Simulation summary

orthorhombic RbSnBr₃ in Pnma by r2SCAN+rVV10 (remark: the crystal is unstable) -> energy to give off solid Br 1.13 eV per Br atom
orthorhombic Cs₃PdBr in Cmcm by optB86b-vdW (remark: the crystal is unstable) -> energy to give off solid Br 3.34 eV per Br atom